DFT results

According to r2SCAN+rVV10, polar orthorhombic (Pca21) ZrO2 with Lu on 12.5% of the cation sites and Ta on 12.5% of the cation sites (stress-free, one quasi-random Zr24Lu4Ta4O64 cell, uniform polarization reversal with the polar and spacer layers swapping roles) (remark: another path to the same state is lower) has a volume per cation site (at the transition state) of 36.33 Å³ and a computed band gap (at the transition state) of 4.51 eV.

According to r2SCAN+rVV10, ZrO2:Sn (Pca2₁, Sn on 18.8% of cation sites) (stress-free, one quasi-random Zr26Sn6O64 cell, uniform polarization reversal through the tetragonal structure) has a volume per cation site (at the transition state) of 34.06 Å³ and a computed band gap (at the transition state) of 4.26 eV.

At the r2SCAN+rVV10 level, ferroelectric orthorhombic (Pca2_1) HfO2 with 4.69% uncompensated oxygen vacancies (per O site) (stress-free, Hf32O61 cell, lowest unconstrained path found for polarization reversal in 32 formula units) (remark: the saddle is unconfirmed) shows a volume per cation site (at the transition state) of 32.55 Å³ and a computed band gap (at the transition state) of 1.45 eV.

At the r2SCAN+rVV10 level, the antipolar Pbca phase of HfO2 with 6.25% of the cations replaced by Al, another 3.12% by Si and 1.56% of the O atoms removed for charge compensation (stress-free, one quasi-random Hf29Al2SiO63 cell) shows a volume per cation site of 32.38 Å³.

According to r2SCAN+rVV10, antipolar Pbca HfO2 with a cation-site Ca fraction of 3.12% and O-site vacancy fractions of 1.56% compensating plus 1.56% uncompensated (stress-free, one quasi-random Hf31CaO62 cell) has a volume per cation site of 32.97 Å³.

At the r2SCAN+rVV10 level, polar orthorhombic (Pca21) Hf0.5Zr0.5O2 with Si on 6.25% of the cation sites ((001) film at -2% biaxial strain, one quasi-random Hf15Zr15Si2O64 cell, uniform polarization reversal with the polar and spacer layers swapping roles) shows a volume per cation site (at the transition state) of 32.47 Å³ and a computed band gap (at the transition state) of 4.70 eV.

According to r2SCAN+rVV10, wurtzite-structure AlN with 16.7% of its cation sites occupied by Y ((0001) film at +1% biaxial strain, one quasi-random Al40Y8N48 cell, lowest unconstrained path found for polarization reversal in 48 formula units) has a volume per cation site (at the transition state) of 23.34 Å³, a c/a ratio (at the transition state) of 1.561 and a computed band gap (at the transition state) of 3.37 eV.

At the r2SCAN+rVV10 level, monoclinic (P21/c) Hf0.5Zr0.5O2 with Ge on 6.25% of the cation sites (clamped to the polar phase's (001) plane at +3% biaxial strain, in its own lowest orientation, one quasi-random Hf15Zr15Ge2O64 cell) shows a volume per cation site of 35.13 Å³ and a mean in-plane stress (positive if tensile) of 4.9 GPa.

At the r2SCAN+rVV10 level, wurtzite Al0.67Sc0.33N with Ge on 18.8% of the cation sites and compensating vacancies on 6.25% of the cation sites (stress-free, one quasi-random Al20Sc16Ge9N48 cell, lowest unconstrained path found for polarization reversal in 48 formula units) shows a volume per cation site (at the transition state) of 23.39 Å³, a c/a ratio (at the transition state) of 1.483 and a computed band gap (at the transition state) of 2.70 eV.

At the r2SCAN+rVV10 level, Pca2₁ Hf0.5Zr0.5O2 with Al on 12.5% and Nb on 12.5% of the cation sites (stress-free, one quasi-random Hf12Zr12Al4Nb4O64 cell, uniform polarization reversal with the polar and spacer layers swapping roles) shows a volume per cation site (at the transition state) of 34.18 Å³ and a computed band gap (at the transition state) of 3.70 eV.

According to r2SCAN+rVV10, tetragonal P42/nmc ZrO2 with Fe substituting 12.5% of the cation sites and charge-compensating vacancies on 3.12% of the O sites (stress-free, one quasi-random Zr28Fe4O62 cell) (remark: the tetragonal cell is distorted, and is tetragonal only on average) has a volume per cation site of 33.31 Å³ and a net spin moment of the cell (from a start with parallel spins) of 20 μB.

At the r2SCAN+rVV10 level, h-BN-like AlN with 83.3% Ga substitution on the cation sublattice, layers constrained to be planar (stress-free, one quasi-random Ga40Al8N48 cell) shows a volume per cation site of 21.74 Å³ and a c/a ratio of 1.400.

According to r2SCAN+rVV10, halite-type Al0.75Sc0.25N with gadolinium replacing 2.08% of the host cations (stress-free, one quasi-random Al35Sc12GdN48 cell) has a volume per cation site of 18.48 Å³.

According to r2SCAN+rVV10, tetragonal (P42/nmc) HfO2 doped with 12.5 at.% Ce (cation basis) (clamped to the polar phase's (111) plane at 0% biaxial strain, in its own lowest orientation, one quasi-random Hf28Ce4O64 cell) (remark: the tetragonal cell is distorted, and is tetragonal only on average) has a volume per cation site of 34.02 Å³ and a mean in-plane stress (positive if tensile) of 0.0 GPa.

At the r2SCAN+rVV10 level, polar orthorhombic (Pca21) HfO2 with La on 12.5% of the cation sites and Ta on 12.5% of the cation sites (stress-free, one quasi-random Hf24La4Ta4O64 cell, uniform polarization reversal with oxygen crossing the cation planes, through Pbcm) (remark: the polar phase is strongly distorted) shows a volume per cation site (at the transition state) of 33.93 Å³ and a computed band gap (at the transition state) of 3.78 eV.

At the r2SCAN+rVV10 level, ZrO2:Ti (Pca2₁, Ti on 12.5% of cation sites) (stress-free, one quasi-random Zr28Ti4O64 cell, uniform polarization reversal with the polar and spacer layers swapping roles) (remark: the band's highest image may be no saddle; another path to the same state is lower) shows a volume per cation site (at the transition state) of 35.77 Å³ and a computed band gap (at the transition state) of 3.75 eV.

At the r2SCAN+rVV10 level, antipolar orthorhombic Pbca HfO2 (clamped to the polar phase's (011) plane at -3% biaxial strain, in its own lowest orientation) shows a volume per cation site of 31.88 Å³ and a mean in-plane stress (positive if tensile) of -13.1 GPa.

According to r2SCAN+rVV10, polar orthorhombic Hf0.5Zr0.5O2 whose cation sites are 6.25% Gd and 3.12% Ti, with 1.56% of the O sites vacant to compensate (stress-free, one quasi-random Zr15Hf14Gd2TiO63 cell, uniform polarization reversal with the polar and spacer layers swapping roles) (remark: 4f levels left out) has a volume per cation site (at the transition state) of 33.78 Å³ and a computed band gap (at the transition state) of 3.18 eV.

According to r2SCAN+rVV10, wurtzite AlN with Mg on 16.7% of the cation sites and Hf on 16.7% of the cation sites (stress-free, one quasi-random Al32Mg8Hf8N48 cell) has a volume per cation site of 22.82 Å³, a c/a ratio of 1.555 and a mean internal parameter u of 0.3898.

According to r2SCAN+rVV10, tetragonal P42/nmc Hf0.5Zr0.5O2 with Sr substituting 3.12% of the cation sites and charge-compensating vacancies on 1.56% of the O sites (clamped to the polar phase's (111) plane at -2% biaxial strain, in its own lowest orientation, one quasi-random Zr16Hf15SrO63 cell) (remark: the tetragonal cell is distorted, and is tetragonal only on average) has a volume per cation site of 33.32 Å³ and a mean in-plane stress (positive if tensile) of -3.9 GPa.

At the r2SCAN+rVV10 level, Al-substituted polar orthorhombic Hf0.5Zr0.5O2 with Al on 6.25% of cation sites and 1.56% of the O sites vacant to compensate it ((111) film at 0% biaxial strain, one quasi-random Hf15Zr15Al2O63 cell, uniform polarization reversal with the polar and spacer layers swapping roles) (remark: the band's highest image may be no saddle; another path to the same state is lower) shows a volume per cation site (at the transition state) of 34.49 Å³ and a computed band gap (at the transition state) of 4.03 eV.

At the r2SCAN+rVV10 level, polar orthorhombic (Pca21) HfO2 with Al on 12.5% of the cation sites and compensating vacancies on 3.12% of the O sites, with the dopants filling adjacent cation planes in turn, normal to the polar phase's b axis (stress-free, Hf28Al4O62 cell) shows a volume per cation site of 32.54 Å³ and a mean polar displacement of the anions from their fluorite sites of 0.238 Å.

At the r2SCAN+rVV10 level, wurtzite GaN:Ge with 6.25% cation-site substitution and 2.08% of cation sites vacant for charge compensation (stress-free, one quasi-random Ga44Ge3N48 cell) shows a volume per cation site of 22.56 Å³, a c/a ratio of 1.629 and a mean internal parameter u of 0.3767.

According to r2SCAN+rVV10, antipolar o-ZrO2 (Pbca) with Ti substituted at 6.25% of the cation sites (clamped to the polar phase's (001) plane at +1% biaxial strain, in its own lowest orientation, one quasi-random Zr30Ti2O64 cell) has a volume per cation site of 33.63 Å³ and a mean in-plane stress (positive if tensile) of 3.8 GPa.

According to r2SCAN+rVV10, Si-doped, O-deficient polar orthorhombic Pca2_1 Hf0.5Zr0.5O2 with Si on 3.12% of cation sites and uncompensated vacancies on 3.12% of O sites (stress-free, one quasi-random Zr16Hf15SiO62 cell) has a volume per cation site of 33.39 Å³ and a mean polar displacement of the anions from their fluorite sites of 0.260 Å.

At the r2SCAN+rVV10 level, wurtzite-structure Al0.75Sc0.25N with 8.33% of its cation sites occupied by B ((0001) film at 0% biaxial strain, one quasi-random Al32Sc12B4N48 cell, uniform polarization reversal through the layered hexagonal structure) shows a volume per cation site (at the transition state) of 20.28 Å³, a c/a ratio (at the transition state) of 1.422 and a computed band gap (at the transition state) of 2.17 eV.

At the r2SCAN+rVV10 level, the antipolar Pbca phase of Hf0.5Zr0.5O2 with 6.25% of the cations replaced by Al, another 6.25% by Sc and 3.12% of the O atoms removed for charge compensation (stress-free, one quasi-random Hf14Zr14Al2Sc2O62 cell) shows a volume per cation site of 32.83 Å³.

According to r2SCAN+rVV10, wurtzite-structure GaN with 33.3% of its cation sites occupied by In ((0001) film at +3% biaxial strain, one quasi-random Ga32In16N48 cell, uniform polarization reversal through the layered hexagonal structure) has a volume per cation site (at the transition state) of 24.62 Å³, a c/a ratio (at the transition state) of 1.454 and a computed band gap (at the transition state) of 1.27 eV.

At the r2SCAN+rVV10 level, the antipolar Pbca phase of Hf0.5Zr0.5O2 with 6.25% of the cations replaced by La, another 6.25% by Al and 3.12% of the O atoms removed for charge compensation (stress-free, one quasi-random Hf14Zr14La2Al2O62 cell) shows a volume per cation site of 33.54 Å³.

At the r2SCAN+rVV10 level, non-polar orthorhombic (Pbcn) HfO2 with Ta on 12.5% of the cation sites and charge-compensating vacancies on 3.12% of the cation sites (stress-free, one quasi-random Hf27Ta4O64 cell) shows a volume per cation site of 36.17 Å³.

At the r2SCAN+rVV10 level, wurtzite ZnO with Mg on 4.17% of the cation sites (stress-free, one quasi-random Zn46Mg2O48 cell, uniform polarization reversal through the layered hexagonal structure) shows a volume per cation site (at the transition state) of 22.39 Å³, a c/a ratio (at the transition state) of 1.298 and a computed band gap (at the transition state) of 1.49 eV.

According to r2SCAN+rVV10, Ga-substituted polar orthorhombic Hf0.5Zr0.5O2 with Ga on 6.25% of cation sites and 1.56% of the O sites vacant to compensate it ((001) film at -2% biaxial strain, one quasi-random Hf15Zr15Ga2O63 cell, lowest unconstrained path found for polarization reversal in 32 formula units) has a volume per cation site (at the transition state) of 32.44 Å³ and a computed band gap (at the transition state) of 4.03 eV.